DFT results

Compound; Case; Theory; Remark; Result
InP; V_{In}–Sn_{In}, charge -2, atom: P with 3 In at 2.52 to 2.53 Å, 2.2 Å from the defect; DFT (r2SCAN); -; "ground-state partial charge on phosphorus from Bader analysis -0.67 e; P Bader charge variation ΔQ with respect to the perfect lattice 0.15 e"
Si(100)-(2×1), with one NH2 and one H on each dimer, and every NH2 on the same side of the row; etch step (*Si)2(*SiH)Si(NH2) + HBr(g) → (*Si)2SiBr(NH2) + *SiH2 (HBr breaking the Si-Si dimer bond), 1.18 nm² cell; rev-vdW-DF2//r2SCAN+rVV10; not checked against measurements; E(product) − E(separated reactants) -1.03 eV